compound & symmetry & method & formation energy [eV/atom] \\
\hline
GeNTi$_{2}$ & No. 194 & r²SCAN & -1.30 \\